{"formula": "orthorhombic Sc2SbSe", "sg": "Pnma, No. 62", "case": "(100)-oriented surface, terminated by Sb (out of SbSe), with Sc, Sc, Se (out of SbSe), SbSe, Sc, Sc, Sc, Sc, SbSe and SbSe beneath", "xc": "r²SCAN", "surface energy [J/m²]": 1.2}
{"formula": "NiNb4S8", "sg": "P63/mmc", "case": "(0001) surface, ending in Ni over 4 S", "xc": "r²SCAN", "work function [eV]": 4.4}